First-principles data

- Σ5 (310)[001] symmetric tilt CSL boundary of an L1_2 Al3Sc bicrystal with oxygen in interstitial boundary sites, 0.95 solutes per nm² of boundary: DFT (PBEsol) (remark: not checked against measurements) most-stable-site segregation energy, bulk Al3Sc same-site reference, negative when bound -0.84 eV